Computed values

Q: What does rev-vdW-DF2 give for CCCC(C)O on Al/Cu-terminated η2-CuAl(001) (axis setting b < c < a) (remark: the surface itself rearranges)?
A: The total net Bader charge summed over the adsorbate atoms is -3.65 e, the adsorption-induced work function shift Δφ for a surface area of 1.23 nm² per adsorbate is 0.75 eV and the top harmonic vibrational frequency of the adsorbed species is 1758 cm-1.

Q: What does r2SCAN+rVV10 give for ClF$_{3}$ adsorption on fluorinated bixbyite Y$_{2}$O$_{3}$(111), bridging F coverage 3.1 nm⁻² (coverage 0.52 per nm², intact) (remark: at best metastable, as a reacted form is lower in r2SCAN+rVV10)?
A: The q$_{ads}$ (Bader, net) is -0.57 e and the shift in the local vacuum level above the surface upon adsorption is 0.70 eV.

Q: What does rev-vdW-DF2 give for C$_{2}$H$_{5}$ adsorbed on the Mo(110) surface precovered with 1.7 × 10^14 C$_{6}$H$_{6}$/cm² (1.75 nm² cell)?
A: The total net Bader charge summed over the adsorbate atoms is -0.54 e, the ΔΦ$_{ads}$ is -0.15 eV and the top harmonic vibrational frequency of the adsorbed species is 3010 cm-1.

Task: estimate the r2SCAN+rVV10 result for CpCo(CO)2/Ta(110) (bare surface) (coverage 0.81 per nm², intact).
Answer: q$_{ads}$ (Bader, net) -3.22 e and change in work function on adsorption (ΔΦ) -0.83 eV

Task: estimate the rev-vdW-DF2 result for HCOOH* on Ir(111) at an EtCp precoverage of 1.2 nm⁻² (1.61 nm² cell).
Answer: total net Bader charge summed over the adsorbate atoms -0.04 e, ΔΦ$_{ads}$ -0.23 eV and top harmonic vibrational frequency of the adsorbed species 2972 cm-1

Q: What does rev-vdW-DF2 give for Pt(CH$_{3}$)$_{2}$(CO)$_{2}$ adsorbed on Si-terminated PtSi(011) (axes b < a < c) precovered with 17.7 Pt per nm² (1.58 nm² cell) (remark: an adsorbed state may be short-lived; it may split as it lands)?
A: The total net Bader charge summed over the adsorbate atoms is 0.03 e, the ΔΦ$_{ads}$ is -0.14 eV and the top harmonic vibrational frequency of the adsorbed species is 3089 cm-1.

Task: estimate the rev-vdW-DF2 result for Al(CH3CH(CH2)CH3)3 adsorbed on Al/Sc-terminated Al3Sc(111) precovered with 6.9 Cl per nm² (2.03 nm² cell).
Answer: total net Bader charge summed over the adsorbate atoms 0.06 e, ΔΦ$_{ads}$ 0.25 eV and top harmonic vibrational frequency of the adsorbed species 2999 cm-1

Task: estimate the rev-vdW-DF2 result for Ni(CH3CH(CH2)CH3)Cl adsorbed on Al-terminated Ni2Al3(10-11).
Answer: total net Bader charge summed over the adsorbate atoms -2.82 e, adsorption-induced work function shift Δφ for a surface area of 1.21 nm² per adsorbate 0.12 eV and top harmonic vibrational frequency of the adsorbed species 2998 cm-1

Task: estimate the rev-vdW-DF2 result for CH$_{2}$CCH$_{2}$ adsorbed on Ni-terminated δ-Ni$_{2}$Si(100) (axes b < a < c) precovered with 1.9 Cl per nm² (1.05 nm² cell) (remark: the layer rearranges into a higher form than its reference, and a lower one may exist).
Answer: total net Bader charge summed over the adsorbate atoms -0.26 e, ΔΦ$_{ads}$ -0.56 eV and top harmonic vibrational frequency of the adsorbed species 3073 cm-1

Task: estimate the rev-vdW-DF2 result for H$_{2}$ on the Al/Ir-terminated (110) surface of IrAl at an initial N(CH$_{3}$)$_{2}$ coverage of 2.9 nm⁻² (1.02 nm² cell).
Answer: total net Bader charge summed over the adsorbate atoms -0.02 e, ΔΦ$_{ads}$ 0.01 eV and top harmonic vibrational frequency of the adsorbed species 4240 cm-1

Task: estimate the r2SCAN+rVV10 result for N$_{2}$O adsorbed on low-cristobalite SiO$_{2}$(101) with a surface F density of 4.9 nm⁻² (coverage 0.61 per nm², intact).
Answer: q$_{ads}$ (Bader, net) 0.00 e and shift in the local vacuum level above the surface upon adsorption -0.02 eV

Task: estimate the r2SCAN+rVV10 result for WF$_{6}$ on the pristine TiO$_{2}$-terminated (001) surface of tetragonal SrTiO$_{3}$ (coverage 0.83 per nm², intact) (remark: the real surface's reconstruction is left out; at best metastable, as a reacted form is lower in r2SCAN+rVV10).
Answer: q$_{ads}$ (Bader, net) -0.42 e and shift in the local vacuum level above the surface upon adsorption 1.18 eV

Task: estimate the rev-vdW-DF2 result for SiH$_{2}$I$_{2}$ adsorbed on the CO-precovered Si-terminated NiSi$_{2}$(111) surface (7.8 CO/nm²) (1.15 nm² cell) (remark: the surface itself rearranges; the layer rearranges into a lower form than its reference; the layer has a lower arrangement that the search missed; the layer is metastable).
Answer: total net Bader charge summed over the adsorbate atoms 0.07 e, ΔΦ$_{ads}$ -0.16 eV and top harmonic vibrational frequency of the adsorbed species 2188 cm-1

Q: What does rev-vdW-DF2 give for SiHCl2 adsorbed on Si-terminated IrSi(011) (axes b < a < c) precovered with 4.4 PF3 per nm² (1.57 nm² cell)?
A: The total net Bader charge summed over the adsorbate atoms is 0.00 e, the ΔΦ$_{ads}$ is -0.09 eV and the top harmonic vibrational frequency of the adsorbed species is 1483 cm-1.

Task: estimate the rev-vdW-DF2 result for SiH$_{3}$SiH$_{2}$ adsorbed on the silicon-terminated (112) face of tetragonal WSi$_{2}$ already covered with 6.4 bromine atoms per square nanometer (1.24 nm² cell) (remark: the surface itself rearranges; an adsorbed state may be short-lived; the layer has a lower arrangement that the search missed).
Answer: total net Bader charge summed over the adsorbate atoms -0.23 e, ΔΦ$_{ads}$ -0.17 eV and top harmonic vibrational frequency of the adsorbed species 2177 cm-1

Task: estimate the rev-vdW-DF2 result for MoF5 adsorbed on Si-terminated Mo3Si(110) precovered with 5.2 I per nm² (1.35 nm² cell).
Answer: total net Bader charge summed over the adsorbate atoms -2.24 e, ΔΦ$_{ads}$ 0.49 eV and top harmonic vibrational frequency of the adsorbed species 601 cm-1

Task: estimate the rev-vdW-DF2 result for Ru(C6H6)(chd) adsorbed on Ru(10-15) precovered with 5.9 O per nm² (1.69 nm² cell, chd: 1,3-cyclohexadiene) (remark: the layer rearranges into a higher form than its reference, and a lower one may exist; an adsorbate's ring lies on the surface, and has nearly left its metal; the search may have missed a lower arrangement of the layer).
Answer: total net Bader charge summed over the adsorbate atoms -0.05 e, ΔΦ$_{ads}$ -0.99 eV and top harmonic vibrational frequency of the adsorbed species 3099 cm-1

Task: estimate the rev-vdW-DF2 result for RhF3 adsorbed on Al/Rh-terminated RhAl(110) precovered with 3.0 Cl per nm² (1.01 nm² cell).
Answer: total net Bader charge summed over the adsorbate atoms -1.57 e, ΔΦ$_{ads}$ 0.24 eV and top harmonic vibrational frequency of the adsorbed species 401 cm-1

Q: What does rev-vdW-DF2 give for SiH3Cl adsorbed on Si-terminated MnP-type RhSi(011) (axes b < a < c) precovered with 20.2 Rh per nm² (1.58 nm² cell) (remark: an adsorbed state may be short-lived; it may split as it lands)?
A: The total net Bader charge summed over the adsorbate atoms is 0.06 e, the ΔΦ$_{ads}$ is -0.46 eV and the top harmonic vibrational frequency of the adsorbed species is 2215 cm-1.

Q: What does rev-vdW-DF2 give for Hf(HN(CH3)2)(N(CH3)2)2Cp(NH) adsorbed on Hf/N-terminated HfN(100) (remark: some starts fell apart, so it may be short-lived)?
A: The total net Bader charge summed over the adsorbate atoms is -1.13 e, the adsorption-induced work function shift Δφ for a surface area of 1.54 nm² per adsorbate is -0.52 eV and the top harmonic vibrational frequency of the adsorbed species is 3439 cm-1.

Q: What does r2SCAN+rVV10 give for aniline adsorbed on fluorinated rutile GeO2(110), with 5.6 terminal F and 5.6 bridging F per nm² (coverage 0.93 per nm², intact) (remark: the gap nearly closes, so it's sensitive to the cell and method)?
A: The q$_{ads}$ (Bader, net) is 0.59 e, the shift in the local vacuum level above the surface upon adsorption is -1.89 eV and the adsorbate spin magnetic moment from Hirshfeld partitioning (absolute value) is 0.56 μB.

Q: What does rev-vdW-DF2 give for Al(CH$_{3}$)$_{2}$Cl adsorbed on aluminum-terminated RuAl(100) with a precoverage of 3.1 cyclopentadienyl per nm² (1.61 nm² cell)?
A: The total net Bader charge summed over the adsorbate atoms is -0.03 e, the ΔΦ$_{ads}$ is 0.41 eV and the top harmonic vibrational frequency of the adsorbed species is 3011 cm-1.

Q: What does rev-vdW-DF2 give for SiHCl$_{2}$/C54-TiSi$_{2}$(111) (Si termination, C$_{6}$H$_{6}$ precoverage 1.7 nm⁻²) (1.82 nm² cell)?
A: The total net Bader charge summed over the adsorbate atoms is -0.54 e, the ΔΦ$_{ads}$ is 0.44 eV and the top harmonic vibrational frequency of the adsorbed species is 2060 cm-1.

Task: estimate the r2SCAN+rVV10 result for AsH$_{3}$ on hydroxyl-covered monoclinic HfO$_{2}$ (-111) with μ1-OH, bridging OH and H$_{2}$O densities of 2.3, 2.3 and 2.3 nm⁻², respectively (coverage 0.76 per nm², intact).
Answer: q$_{ads}$ (Bader, net) 0.07 e and shift in the local vacuum level above the surface upon adsorption -0.25 eV